## a free-standing (100) film of 6 cation layers cut from antipolar orthorhombic (Pbca) ZrO2, indexed on a 10.1 × 5.3 × 5.1 Å cell, at +3% biaxial strain, bare
r²SCAN+rVV10 results
remark: not checked against measurements; it may have no barrier to the lower form; only metastable
mean bond length of O bound to 2 cations (at the surface): 1.98 Å
mean Bader charge of O bound to 2 cations (at the surface): -1.21 e
mean bond length of O bound to 4 cations (at the surface): 2.27 Å
mean Bader charge of O bound to 4 cations (at the surface): -1.38 e

## amorphous Ga-Zn oxide (Ga:Zn = 2:1), O atom (bonded to 2 Ga and 1 Zn; 2.73 Å from the defect) at an O vacancy holding two H (charge 0; as two H on metals; the missing O was bonded to 3 Ga; nearest metals Ga at 1.9 Å, Ga at 2.0 Å, Ga at 2.4 Å, Ga at 3.3 Å and Ga at 3.4 Å)
LAK on r²SCAN geometries results
remark: such values missed their lab check; a learned potential made the glass; the sign means little, as η is near 1
quadrupole coupling C_Q of ¹⁷O: -3.15 MHz

## one Mn atom on free-standing pristine monolayer GaS, where it lands, in a periodic sheet of 64 atoms
r²SCAN+rVV10 results
highest filled level relative to the vacuum (on the atom's side): -3.84 eV
lowest empty level relative to the vacuum (on the atom's side): -3.59 eV

## gaseous NF, name: nitrogen monofluoride
ωB97M-V without VV10//ωB97X-D3(BJ) results
dipole moment: 0.17 D